| Crystal | Symmetry | Case | Method | Remark | Surface energy per unit area [J m⁻²] |
|---|---|---|---|---|---|
| (C₂H₆)(CH₄)(HCl)₂(PBrF₂) | P-1, no. 2 | (100)-oriented surface, another cut | r2SCAN+rVV10 | perhaps lowered by a distortion | 0.07 |
| CsGeSe₂(010) slab | C2/m, no. 12 | - | r2SCAN+rVV10 | - | 0.30 |
| ZnAs₂(111) slab | P4₁2₁2, no. 92 | - | r2SCAN+rVV10 | - | 0.72 |
| BaCsAsSe₄(010) slab | Pnma, no. 62 | - | r2SCAN+rVV10 | - | 0.41 |
| GaNi₄Zr₄Ge₂As(112) slab | I-42m, no. 121 | no spin | DFT-r2SCAN | may be polar | 2.02 |
| PtAsP | P213 | (210) surface | DFT-r2SCAN | - | 1.68 |
| Mg4InAsSe4 | R3m | (11-20) surface | DFT-r2SCAN | - | 0.53 |
| Se8S | C2 | (100) surface | r2SCAN+rVV10 | - | 0.18 |
| B₂PN(111) slab | I-42d, no. 122 | - | DFT-r2SCAN | may be polar | 1.81 |
| PSe(102) slab | P2₁/c, no. 14 | - | r2SCAN+rVV10 | - | 0.15 |
| Zr5Si4 | P41212 | (112) surface | DFT-r2SCAN | - | 2.14 |
| SnTi₃O₈(001) slab | Immm, no. 71 | - | DFT-r2SCAN | - | 0.71 |
| ScTc2SiC | Cmcm | (001) surface | DFT-r2SCAN | - | 2.36 |
| Ti₂GeO₆(100) slab | P4₂/mnm, no. 136 | - | DFT-r2SCAN | - | 0.97 |
| Zn2SnSi2As2Se | P-4m2 | (114) surface | DFT-r2SCAN | - | 0.66 |
| BeRuSi(001) slab | I4mm, no. 107 | - | DFT-r2SCAN | - | 2.32 |
| Ga2TaNb3O12 | Cmmm | (101) surface | DFT-r2SCAN | - | 1.19 |
| In₃AsP₂(132) slab | Imm2, no. 44 | - | DFT-r2SCAN | - | 0.67 |
| CaBaPCl(0001) slab | R3m, no. 160 | - | DFT-r2SCAN | may be polar | 0.73 |
| YSbSe₃(101) slab | Pnma, no. 62 | - | DFT-r2SCAN | - | 0.26 |
| Pt₂Os₆CaSrSb₂₄(01-12) slab | R-3, no. 148 | - | DFT-r2SCAN | - | 1.15 |
| GaAgSi₂P₄(100) slab | Pc, no. 7 | - | r2SCAN+rVV10 | may be polar | 0.98 |
| Ta3Mo4Re2Fe | P4/mmm | (210) surface | DFT-r2SCAN | - | 3.40 |
| Pt₂PdMnO₆(021) slab | Cmmm, no. 65 | - | r2SCAN+U | - | 1.40 |
| TiMnBi₂O₆(110) slab | Pc, no. 7 | - | r2SCAN+U | - | 0.86 |
| Sc₄Sb₄SeS₁₁(110) slab | P1, no. 1 | - | DFT-r2SCAN | - | 0.44 |
| K2Hf3O6(O2) | P21/m | (100) surface | DFT-r2SCAN | - | 0.20 |
| chalcopyrite-type SnZnP₂(103) slab | - | - | DFT-r2SCAN | - | 0.91 |
| Zn₂Si₅O₁₂(100) slab | P2₁2₁2₁, no. 19 | - | DFT-r2SCAN | - | 0.94 |
| LiPtRhO4 | Imma | (001) surface | DFT-r2SCAN | may be polar | 1.61 |
| Ni13O14 | R-3 | (10-11) surface | DFT-r2SCAN | - | 1.27 |
| VTaCu₄Li₂S₈(100) slab | P-42m, no. 111 | - | DFT-r2SCAN | - | 0.48 |